Formula, Case, Functional, Remark, Result
a-InZnO (In:Zn = 1:5), "O atom (bonded to 2 In and 2 Zn; 3.66 Å from the defect) at an O vacancy (charge +2; the missing O was bonded to 4 Zn; nearest metals Zn at 1.9 Å, Zn at 2.0 Å, Zn at 2.1 Å, Zn at 2.9 Å and Zn at 3.3 Å)", LAK on r2SCAN geometries, such values missed their lab check; a learned potential made the glass, ¹⁷O NMR quadrupolar coupling parameter C_Q -2.18 MHz
a-InGaZnO (In:Ga:Zn = 1:3:2), "O atom (bonded to 1 In, 1 Ga and 1 Zn; 3.41 Å from the defect) at interstitial H (charge +1; as a hydroxyl; nearest metals Ga at 2.5 Å, Ga at 2.5 Å, Ga at 3.3 Å, Zn at 3.4 Å and Ga at 3.5 Å)", LAK on r2SCAN geometries, such values missed their lab check; a learned potential made the glass, ¹⁷O NMR quadrupolar coupling parameter C_Q 4.77 MHz
a-GaZnO (Ga:Zn = 1:2), "O atom (bonded to 1 Ga and 3 Zn; 3.31 Å from the defect) at an O vacancy (charge 0; the missing O was bonded to 4 Zn; nearest metals Zn at 1.5 Å, Zn at 1.6 Å, Zn at 1.9 Å, Zn at 2.2 Å and Zn at 3.1 Å)", DFT (r2SCAN), such values missed their lab check; a learned potential made the glass, ¹⁷O NMR quadrupolar coupling parameter C_Q 2.29 MHz; quadrupolar asymmetry parameter ηQ 0.84
amorphous In-Ga oxide (In:Ga = 1:2), "O atom (bonded to 1 In and 2 Ga; 3.17 Å from the defect) at interstitial H (charge -1; as a hydroxyl; nearest metals Ga at 2.5 Å, Ga at 2.6 Å, In at 2.9 Å, In at 3.1 Å and Ga at 3.3 Å)", HSE06 on r2SCAN geometries, "such values missed their lab check; a learned potential made the glass; it may ionize in a larger cell; metals trap two of the electrons, and in HSE06 such forms are almost never as stable as charge +1", ¹⁷O NMR quadrupolar coupling parameter C_Q 5.90 MHz
amorphous In-Ga-Zn oxide (In:Ga:Zn = 3:1:1), "O atom (bonded to 2 In and 2 Zn; 3.32 Å from the defect) at an O vacancy (charge 0; the missing O was bonded to 2 In and 2 Zn; nearest metals In at 1.6 Å, In at 1.8 Å, Zn at 2.3 Å, Zn at 2.5 Å and Zn at 3.2 Å)", HSE06 on r2SCAN geometries, such values missed their lab check; a learned potential made the glass; includes a lasting rearrangement of the glass, ¹⁷O NMR quadrupolar coupling parameter C_Q 2.09 MHz
a-InGaZnO (In:Ga:Zn = 1:2:1), "O atom (bonded to 1 In, 1 Ga and 1 Zn at 1.86 to 2.17 Å), no defects, quench #7", r2SCAN with semicore states, such values missed their lab check; a learned potential made the glass, ¹⁷O NMR quadrupolar coupling parameter C_Q 5.20 MHz
a-InZnO (In:Zn = 1:2), "O atom (bonded to 1 In and 3 Zn; 3.14 Å from the defect) at an O vacancy (charge 0; the missing O was bonded to 3 Zn; nearest metals Zn at 1.5 Å, Zn at 1.7 Å, Zn at 1.7 Å, Zn at 2.9 Å and Zn at 3.2 Å)", LAK on r2SCAN geometries, such values missed their lab check; a learned potential made the glass, ¹⁷O NMR quadrupolar coupling parameter C_Q 0.97 MHz
a-InGaZnO (In:Ga:Zn = 2:3:1), "O atom (bonded to 2 In and 1 Ga; 3.71 Å from the defect) at interstitial H (charge +1; as a hydroxyl; nearest metals Ga at 2.4 Å, In at 2.5 Å, Ga at 2.5 Å, Ga at 2.8 Å and Ga at 3.0 Å)", HSE06 on r2SCAN geometries, such values missed their lab check; a learned potential made the glass; includes a lasting rearrangement of the glass, ¹⁷O NMR quadrupolar coupling parameter C_Q 6.30 MHz
a-InGaZnO (In:Ga:Zn = 3:1:2), "O atom (bonded to 2 In and 1 Ga; 3.97 Å from the defect) at an O vacancy with one H 2.3 Å away (charge -1; as H on metal; the missing O was bonded to 3 In and 1 Ga; the metals nearest to the vacant site are Ga at 1.8 Å, In at 2.1 Å, In at 2.3 Å, In at 2.7 Å and Zn at 3.0 Å)", LAK on r2SCAN geometries, "such values missed their lab check; a learned potential made the glass; the structure isn't a minimum in HSE06; it may ionize in a larger cell; metals trap two of the electrons, and in HSE06 such forms are almost never as stable as charge +1", ¹⁷O NMR quadrupolar coupling parameter C_Q 4.52 MHz
amorphous In-Zn oxide (In:Zn = 5:1), "O atom (bonded to 3 In at 2.10 to 2.12 Å), defect-free, quenched sample 6", r2SCAN with semicore states, such values missed their lab check; a learned potential made the glass, ¹⁷O NMR quadrupolar coupling parameter C_Q 4.85 MHz
amorphous In2O3, "O atom (bonded to 3 In; 2.79 Å from the defect) at an O vacancy holding two H (charge 0; as two H on metals; the missing O was bonded to 4 In; nearest metals In at 2.1 Å, In at 2.2 Å, In at 2.4 Å, In at 2.9 Å and In at 3.9 Å)", HSE06 on r2SCAN geometries, such values missed their lab check; a learned potential made the glass, ¹⁷O NMR quadrupolar coupling parameter C_Q 5.40 MHz
a-GaZnO (Ga:Zn = 2:1), "O atom (bonded to 3 Ga; 2.76 Å from the defect) at an O vacancy (charge 0; the missing O was bonded to 2 Ga and 1 Zn; nearest metals Zn at 1.6 Å, Ga at 1.7 Å, Ga at 2.4 Å, Ga at 3.1 Å and Ga at 3.2 Å)", DFT (r2SCAN), such values missed their lab check; a learned potential made the glass, ¹⁷O NMR quadrupolar coupling parameter C_Q 6.58 MHz; quadrupolar asymmetry parameter ηQ 0.33
a-GaZnO (Ga:Zn = 5:1), "O atom (bonded to 3 Ga at 1.83 to 1.89 Å) (the lower in coupling of 2 such), no defects, quench #8", LAK on r2SCAN geometries, such values missed their lab check; a learned potential made the glass, ¹⁷O NMR quadrupolar coupling parameter C_Q 5.72 MHz
a-InGaZnO (In:Ga:Zn = 5:1:3), "O atom (bonded to 3 In and 1 Zn at 2.00 to 2.32 Å), no defects, quench #6", LAK on r2SCAN geometries, such values missed their lab check; a learned potential made the glass, ¹⁷O NMR quadrupolar coupling parameter C_Q 1.78 MHz
a-InGaZnO (In:Ga:Zn = 3:2:1), "O atom (bonded to 2 In and 2 Zn; 3.25 Å from the defect) at an O vacancy (charge 0; the missing O was bonded to 1 In, 1 Ga and 1 Zn; nearest metals Zn at 1.5 Å, Ga at 1.7 Å, In at 2.5 Å, In at 3.1 Å and Ga at 3.4 Å)", DFT (r2SCAN), such values missed their lab check; a learned potential made the glass, ¹⁷O NMR quadrupolar coupling parameter C_Q -1.78 MHz; quadrupolar asymmetry parameter ηQ 0.54
amorphous Ga2O3, "O atom (bonded to 3 Ga; 2.57 Å from the defect) at interstitial H (charge +1; as a hydroxyl; nearest metals Ga at 2.5 Å, Ga at 2.5 Å, Ga at 2.6 Å, Ga at 2.8 Å and Ga at 2.8 Å)", HSE06 on r2SCAN geometries, such values missed their lab check; a learned potential made the glass, ¹⁷O NMR quadrupolar coupling parameter C_Q 6.16 MHz